AgIn17Sb6S36 (space group Pm) | HSEsol | calculated energy gap 0.92 eV
As4S3 (space group R3m) | HSE06 | calculated energy gap 2.62 eV